Computed values

Crystal  Space group  Method  Shear modulus μ [GPa]  Young's modulus [GPa]
NdFeB₄  Pbam, No. 55  r²SCAN  163  365
ScWMn₂  Fm3̄m, No. 225  PBEsol  81  216
NaAlSi  P4/nmm, No. 129  r2SCAN+rVV10  28  70
CaTh(PO4)2  I-4m2  r²SCAN  49  132